Calculated properties

When Ba₅SrTe₆ [No. 12] is calculated with r2SCAN+rVV10, the avg. Bader charge (Ba) is 1.41 e, the avg. Bader charge (Sr) is 1.50 e and the avg. Bader charge (Te) is -1.43 e.
When RuRh₂Pt [No. 123] is calculated with r²SCAN, the avg. Bader charge (Ru) is 0.21 e, the avg. Bader charge (Rh) is 0.02 e and the avg. Bader charge (Pt) is -0.24 e.
We ran r²SCAN on MoPd₂Si₃ [No. 26] and found that its avg. Bader charge (Mo) is 0.28 e, its avg. Bader charge (Pd) is -0.67 e and its avg. Bader charge (Si) is 0.35 e.
We ran r²SCAN on ordered Ta₂Ge₀.₅Si₀.₅ [No. 124] and found that its avg. Bader charge (Ta) is 0.67 e, its avg. Bader charge (Ge) is -1.29 e and its avg. Bader charge (Si) is -1.40 e.
When C₁₉H₁₁Cl₂CuN₃OS₂ [No. 2] is calculated with r2SCAN+rVV10, the avg. Bader charge (Cu) is 1.10 e, the avg. Bader charge (C) is 0.17 e, the avg. Bader charge (O) is -1.16 e, the avg. Bader charge (N) is -1.29 e, the avg. Bader charge (H) is 0.12 e and the avg. Bader charge (S) is 0.40 e.
When LiTlNpBr5 [C2/c] is calculated with r2SCAN+U, the avg. Bader charge (Li) is 0.90 e, the avg. Bader charge (Tl) is 0.74 e, the avg. Bader charge (Np) is 2.01 e and the avg. Bader charge (Br) is -0.73 e.
When La₂GeSb [No. 63] is calculated with r2SCAN+rVV10, the avg. Bader charge (La) is 1.45 e, the avg. Bader charge (Ge) is -1.26 e and the avg. Bader charge (Sb) is -1.64 e.
When Mg₄Rh₃Cu [No. 139] is calculated with r²SCAN, the avg. Bader charge (Mg) is 1.58 e, the avg. Bader charge (Rh) is -1.78 e and the avg. Bader charge (Cu) is -0.96 e.
We ran r2SCAN+rVV10 on C₁₄H₁₄ClN₃O₂ [No. 4] and found that its avg. Bader charge (C) is 0.24 e, its avg. Bader charge (H) is 0.07 e, its avg. Bader charge (O) is -1.19 e, its avg. Bader charge (N) is -0.54 e and its avg. Bader charge (Cl) is -0.25 e.
We ran r²SCAN on LuZrGe₄ [No. 38] and found that its avg. Bader charge (Lu) is 1.57 e, its avg. Bader charge (Zr) is 1.49 e and its avg. Bader charge (Ge) is -0.76 e.
When Pd₂VTe₆ [No. 58] is calculated with r2SCAN+rVV10, the avg. Bader charge (Pd) is -0.15 e, the avg. Bader charge (V) is 1.10 e and the avg. Bader charge (Te) is -0.13 e.
We ran r²SCAN on MoPd₅Pt₂ [No. 55] and found that its avg. Bader charge (Mo) is 1.21 e, its avg. Bader charge (Pd) is -0.07 e and its avg. Bader charge (Pt) is -0.43 e.
We ran r²SCAN on InGa3Bi [C2/m] and found that its avg. Bader charge (In) is 0.24 e, its avg. Bader charge (Ga) is -0.05 e and its avg. Bader charge (Bi) is -0.09 e.
When MgZrAuZn [No. 216] is calculated with r²SCAN, the avg. Bader charge (Mg) is 1.58 e, the avg. Bader charge (Zr) is 1.51 e, the avg. Bader charge (Au) is -2.17 e and the avg. Bader charge (Zn) is -0.92 e.
We ran r²SCAN on Ca₂Ru₂Al [No. 71] and found that its avg. Bader charge (Ca) is 1.31 e, its avg. Bader charge (Ru) is -1.87 e and its avg. Bader charge (Al) is 1.12 e.
When Fr₅TlBr₆ [No. 12] is calculated with r2SCAN+rVV10, the avg. Bader charge (Fr) is 0.84 e, the avg. Bader charge (Tl) is 0.69 e and the avg. Bader charge (Br) is -0.81 e.